Q: What does r2SCAN+rVV10 on rescaled rev-vdW-DF2 geometries give for hexagonal MoSi2(10-11), Si termination, with F in a subsurface interstitial site (the most weakly bound atom of an adsorbed layer of 9.8 F atoms/nm² (7 per cell), with the others left on the surface, most stable site 2.15 to 4.3 Å deep) (remark: the same calculation in rev-vdW-DF2 missed its lab check on pure metals; metastable, as a structure with a displaced host atom lies lower; reference state: metastable, as a structure with a displaced host atom lies lower)?
A: The ΔE vs. F(ads) is 4.67 eV.

Task: estimate the rev-vdW-DF2 result for subsurface interstitial F under the Si-terminated C49-TiSi2(021) surface (axes a < c < b, the most weakly bound atom of an adsorbed layer of 4.9 F atoms/nm² (4 per cell), with the others left on the surface, most stable site up to 2.37 Å deep) (remark: this method missed its lab check on pure metals; the real surface would probably be partly covered by its own adatoms; metastable, as a structure with a displaced host atom lies over 1 eV lower).
Answer: ΔE vs. F(ads) 3.78 eV

Q: What does RPBE on rescaled rev-vdW-DF2 geometries give for an interstitial F atom in the subsurface layers of the Al/Ir-terminated IrAl(110) slab (the most weakly bound atom of an adsorbed layer of 5.9 F atoms/nm² (3 per cell), with the others left on the surface, most stable site 2.15 to 4.3 Å deep) (remark: the same calculation in rev-vdW-DF2 missed its lab check on pure metals; a whole plane shifted sideways, so it may depend on the slab's size; metastable, as a structure with a displaced host atom lies over 1 eV lower)?
A: The ΔE vs. F(ads) is 5.38 eV.

Task: estimate the rev-vdW-DF2 result for interstitial F in the Mo(100) subsurface (the most weakly bound atom of an adsorbed layer of 10.1 F atoms/nm² (8 per cell), with the others left on the surface, most stable site 2.15 to 4.3 Å deep) (remark: this method missed its lab check on pure metals).
Answer: ΔE vs. F(ads) 5.53 eV

Task: estimate the RPBE on rescaled rev-vdW-DF2 geometries result for Si-terminated tetragonal WSi2(112) with subsurface interstitial F (the most weakly bound atom of an adsorbed layer of 9.7 F atoms/nm² (8 per cell), with the others left on the surface, most stable site up to 2.15 Å deep) (remark: the same calculation in rev-vdW-DF2 missed its lab check on pure metals; a host atom moved far off its site; metastable, as a structure with a displaced host atom lies lower; reference state: metastable, as a structure with another adatom moved lies lower).
Answer: ΔE vs. F(ads) 3.05 eV

Task: estimate the r2SCAN+rVV10 on rescaled rev-vdW-DF2 geometries result for interstitial F in the Rh(100) subsurface (the most weakly bound atom of an adsorbed layer of 10.4 F atoms/nm² (6 per cell), with the others left on the surface, most stable site 2.15 to 4.3 Å deep) (remark: the same calculation in rev-vdW-DF2 missed its lab check on pure metals).
Answer: ΔE vs. F(ads) 4.69 eV